DFT (PBEsol) gives RhPt<sub>2</sub>B in Pmmn, no. 59 a DOS near E<sub>F</sub> (about ±0.2 eV) of 0.680 states/eV per atom, a G<sub>VRH</sub> of 54.07 GPa, a Young's modulus (Voigt–Reuss–Hill average) of 151.4 GPa, a Poisson's ratio ν<sub>H</sub> in the Hill approximation of 0.400, an isotropic aggregate V<sub>P</sub> of 4.458 km s⁻¹ and an aggregate shear-wave velocity V<sub>S</sub> of 1.819 km s⁻¹.
DFT (r2SCAN) gives the (110) facet of ScRuNiZn in F-43m, no. 216 (6.4 Å slab) a DOS near E<sub>F</sub> (about ±0.2 eV) of 0.835 states/eV per atom.